| Formula | System | Method | Remark | log₁₀ of the uptake-rate ratio of oxidized Mo to SiO2 at 150 °C |
|---|---|---|---|---|
| a-MoO3 (4.1 OH/nm², model of Mo native oxide) vs. a-SiO2 (4.1 OH/nm²) | initial uptake of tricarbonyl(trimethylenemethane)ruthenium after the inhibitor 3-hexyne (100 Pa; a layer with a one-molecule gap in each cell wherever it stays), under 10 Pa of precursor | transition-state theory on rev-vdW-DF2//r²SCAN+rVV10 (no better than guessing on published processes) | this method missed its lab check on sticking probabilities; first steps on ideal surfaces, not a film's selectivity; one patch of a glass that a learned potential made; the reference surface relaxed to a lower form; the slab has a lower form; this approach missed its lab check on selectivity; uptake on oxidised Mo is rough | 1.9 |